DFT results

When As3Li4PSr4 in Pm is calculated with mTASK, the direction-averaged hole mass m_h (harmonic mean) is 0.477 m_0.
We ran DFT-r2SCAN on CdMg4Te6Zn in Cm and found that its direction-averaged hole mass m_h (harmonic mean) is 0.517 m_0 and its CdZn5Te6–CdMg5Te6 mixing energy (Cm endmembers as reference) is 8.537 meV/atom.
When InAl4Sb5 in Imm2 is calculated with DFT (LDA), the direction-averaged hole mass m_h (harmonic mean) is 0.171 m_0.
We ran PBEsol+D3(BJ) on AgBSe2 in P-1 and found that its direction-averaged hole mass m_h (harmonic mean) is 0.586 m_0.
We ran r2SCAN+D3(BJ) on a sheet of Sc2S3 in P-3m1 (1 layer) (remark: doubtful) and found that its direction-averaged hole mass m_h (harmonic mean) is 0.373 m_0.
When AlGa3S4Se4Zn2 in P222 is calculated with MS1 (remark: doubtful), the direction-averaged hole mass m_h (harmonic mean) is 0.852 m_0.
We ran DFT-r2SCAN on Ag2MgSe4Ti in I-4 and found that its direction-averaged hole mass m_h (harmonic mean) is 1.000 m_0, its Hill shear modulus is 10.85 GPa, its Young's modulus E in the Hill approximation is 30.43 GPa, its elastic stiffness coefficient c11 is 63.75 GPa and its elastic stiffness coefficient c12 is 46.23 GPa.
When GeMg4O8Sn in F-43m is calculated with DFT-r2SCAN, the direction-averaged hole mass m_h (harmonic mean) is 0.907 m_0, the Hill shear modulus is 86.17 GPa, the Young's modulus E in the Hill approximation is 220.5 GPa, the Mg2GeO4–Mg2SnO4 mixing energy (Fd-3m endmembers as reference) is 12.66 meV/atom, the Poisson's ratio (Voigt–Reuss–Hill average) is 0.280 and the polycrystalline P-wave velocity is 7.790 km s⁻¹.
When Se5Te3Zn8 in Cm is calculated with HSE06+D3, the direction-averaged hole mass m_h (harmonic mean) is 0.379 m_0 and the ZnTe–ZnSe mixing energy (R-3m endmembers as reference) is 9.738 meV/atom.
When Ga2LaO6Y in R32 is calculated with rSCAN (remark: doubtful), the direction-averaged hole mass m_h (harmonic mean) is 1.697 m_0.
We ran HISS on Hg2SnSiAs4 in I-4 (remark: doubtful: the gap is so narrow that the bands may be inverted) and found that its direction-averaged hole mass m_h (harmonic mean) is 0.044 m_0.
We ran WC on CsTl2H3F6 in C2/m (remark: doubtful) and found that its direction-averaged hole mass m_h (harmonic mean) is 2.671 m_0.